1. gas-phase DEA reaction SiCl3(SH) + e⁻ → SiCl2(SH) + Cl⁻: r2SCAN-D4//ωB97X-D3(BJ) (remark: not checked against measurements) thermochemical threshold energy at 0 K 0.92 eV